First-principles data

According to r2SCAN+SOC, the (10-10) surface of Mg6RhAg2 (space group P-3m1) (8.0 Å film) has a WF of 3.74 eV.